As dangling bond (backed by two Ga and one In) with added OH near the interface of Al2O3 on In0.5Ga0.5As(110), depth 0.6 Å in In0.5Ga0.5As from interface 1, upper In0.5Ga0.5As(110)/Al2O3 interface
functional: DFT (r2SCAN)
remark: one site in one model; shallow levels aren't counted; a lower structure may be missing; the passivant doesn't stay bonded at the defect; the defect moves or rebonds away from this site; its depth differs with its charge
stable charge state q for EF anywhere in the In0.5Ga0.5As band gap: -2 e